Simulation summary

When S substituting for O (site 1 of 3) in thortveitite-type Ca2As2O7 in C2/m (1 in 21) is calculated with HSE06 hybrid DFT (remark: doubtful: the cell's symmetry or starting geometry may have kept it from a lower structure), the substitutional energy is 3.6 eV.
We ran r2SCAN meta-GGA on a (11-20)-oriented HNiOCl surface in P63mc, no. 186 (8.3 Å thick) and found that its EA is 4.9 eV.
We ran r2SCAN meta-GGA on neutral Ti_{Ni} in Ti3Ni4Si4 in C2/m, no. 12 (33-atom supercell, elemental reference states) and found that its defect formation energy is 2.1 eV.
We ran r2SCAN meta-GGA on Ta_{Mo} (15-fold site) in Mo3NiB3 in Cmcm, no. 63 (on 1 of 18 sublattice sites) and found that its substitutional energy is -0.8 eV.
We ran HSE06 hybrid DFT on VMo8 in I4/mmm, no. 139 and found that its calculated VBM–CBM gap is 0.0 eV.
When a (110)-oriented PdNiZnIn surface in F-43m, no. 216 (10.9 Å thick) is calculated with DFT (PBEsol), the mean density of states in a window of roughly ±0.2 eV centred on E_F is 0.502 states/eV per atom.
When MgBiO3 in R3, no. 146 is calculated with EV93, the calculated largest eigenvalue gap in the neighborhood of the Fermi level is 1.137 eV and the calculated E_gap (HOMO-LUMO) is 1.137 eV.
When neutral Te_{Cd} in ordered Cd0.25Hg0.75Se0.75Te0.25 in R3m, no. 160 (calculated in a cell of 32 atoms) is calculated with HSE06 hybrid DFT (remark: doubtful: the step to a band edge, which was taken from another method's bands, may not hold here), the calculated largest eigenvalue gap in the neighborhood of the Fermi level is 0.324 eV.
When Pd3In7 in Im-3m, no. 229 is calculated with r2SCAN+rVV10, the mean density of states in a window of roughly ±0.4 eV centred on E_F is 0.211 states/eV per atom.
We ran MS-PBEl on a (100)-oriented Hf2Ni2Au surface in P4/mbm, no. 127 (10.4 Å thick) and found that its mean density of states in a window of roughly ±0.2 eV centred on E_F is 0.590 states/eV per atom.
We ran HSE12+SOC on a nanosheet of SbSeCl in R-3m, no. 166 (2 layers thick) and found that its EA is 4.4 eV.
We ran HSE06 hybrid DFT on a (11-20)-oriented Y3C2 surface in P-3m1, no. 164 (3.6 Å thick) and found that its mean density of states in a window of roughly ±0.2 eV centred on E_F is 0.263 states/eV per atom.
We ran SOGGA on neutral W_{Ta} (site 1 of 2) in TaWMoP3 in Pmm2, no. 25 (48-atom supercell, elemental reference states) (remark: doubtful: it includes the strain energy of another functional's geometry) and found that its defect formation energy is 1.2 eV.
When neutral V_{In} (site 3 of 8) in ordered InP0.625As0.375 in P3m1, no. 156 (calculated in a cell of 48 atoms) is calculated with r2SCAN+D3(BJ) (remark: doubtful: the moment doesn't fit the electron count, so bands are partly filled on this k-mesh), the net μ_spin per cell is 1.22 μB and the largest single-site spin moment (m_max) is 0.487 μB.
When ScZrS3 in P-6c2, no. 188 is calculated with AM05, the calculated VBM–CBM gap is 0.0 eV.
We ran PBEsol+D3(BJ) on Zn_{Li} in LiSbF6 in R-3, no. 148 (on 1 of 4 sublattice sites) (remark: doubtful) and found that its net μ_spin per cell is 0.367 μB and its largest single-site spin moment (m_max) is 0.033 μB.
When a (11-20)-oriented GdTlSe2 surface in R-3m, no. 166 (8.3 Å thick) is calculated with HSE06 hybrid DFT, the ionisation energy is 4.8 eV.
When neutral V_{Sb} (site 1 of 2) in ordered GaAs0.25Sb0.75 in P-4m2, no. 115 (32-atom supercell, elemental reference states) is calculated with DFT (PBEsol), the defect formation energy is 2.7 eV.
When Sb_{Si} in NiSi in Pmmn, no. 59 (on 1 of 16 sublattice sites) is calculated with r2SCAN meta-GGA, the a-axis lattice constant is 3.167 Å, the unit-cell edge length b is 3.167 Å, the lattice parameter c is 4.685 Å, the mean dopant–neighbour distance over the 6 closest atoms is 2.488 Å and the change in average atomic volume is 3.867 %.
When P_{Te} (site 2 of 2) in Cd5ZnS4Te2 in P3m1, no. 156 (on 1 of 8 sublattice sites) is calculated with r2SCAN+rVV10 (remark: doubtful: the moment doesn't fit the electron count, so bands are partly filled on this k-mesh), the net μ_spin per cell is 0.556 μB and the largest single-site spin moment (m_max) is 0.120 μB.
When BaIn2Ga2 in I4/mmm, no. 139 is calculated with DFT (PBEsol), the cell volume per atom is 25 A^3/atom.
When the (10-10) surface of Mg2RhSi in P63/mmc (10.8 Å film) is calculated with r2SCAN meta-GGA, the calculated VBM–CBM gap is 0.0 eV.
When Cl_{O} in Ni2GeO4 in Fd-3m, no. 227 (on 1 of 32 sublattice sites) is calculated with DFT (PBEsol), the net μ_spin per cell is 31 μB and the largest single-site spin moment (m_max) is 1.557 μB.
When Sb substituting for W in MnWN2 in P63/mmc (1 in 8) is calculated with DFT (PBEsol), the a-axis lattice constant is 2.849 Å, the lattice parameter c is 10.65 Å, the mean dopant–neighbour distance over the 6 closest atoms is 2.318 Å and the change in average atomic volume is 2.097 %.
When a (100)-oriented ordered Cd0.2Hg0.8S0.4Se0.6 surface in Imm2, no. 44 (8.5 Å thick) is calculated with HISS, the EA is 4.5 eV.
When a (110)-oriented ScAgCuIn surface in F-43m, no. 216 (13.8 Å thick) is calculated with MGGAC, the vacuum work function is 4.2 eV.
When a neutral Nb vacancy (site 1 of 3) in TaNb3O10 in P1 (28-atom cell) is calculated with HSE06 hybrid DFT, the average outward displacement of the defect's nearest neighbors is -0.253 Å and the maximum displacement of a host atom from its unrelaxed position is 1.344 Å.
When Na substituting for Ba in Ba2SrTeO6 in R-3 (1 in 8) is calculated with r2SCAN meta-GGA, the net μ_spin per cell is 1 μB and the largest single-site spin moment (m_max) is 0.057 μB.
We ran HSE06 hybrid DFT on C substituting for N in Zr3InN in Cmcm (1 in 6) and found that its substitutional energy is 1.6 eV.
We ran HSE06 hybrid DFT on a (100)-oriented Sr2Cu2CoO2Se2 surface in I4/mmm, no. 139 (5.8 Å thick) and found that its ionisation energy is 3.5 eV.
When a (010)-oriented VRh5 surface in Cmmm, no. 65 (11.2 Å thick) is calculated with HSE06 hybrid DFT, the vacuum work function is 4.6 eV.
We ran DFT-LDA on the (100) surface of TlAuI6 in C2/m (14.4 Å film) and found that its surface energy γ is 0.2 J m⁻².